Task: estimate the GGA-PBEsol result for NiSi<sub>2</sub> (nickel silicide) (Fm-3m) (remark: without LO-TO splitting).
Answer: highest Γ-point phonon frequency 330 1/cm